Compound & Space group & Theory & Result \\
\hline
FeRh5Ga4 & P4/mmm & r2SCAN + spin-orbit coupling & m$_{orb}$(Fe) for M ∥ c 0.051 μB; orbital moment per Fe atom (M ∥ a) 0.052 μB \\
ZnIrTeO6 & P-31c & r2SCAN & Ir quadrupolar coupling constant C$_Q$ (absolute value) 481 MHz; Ir NQR frequency ν$_{NQR}$ (highest line) 252 MHz \\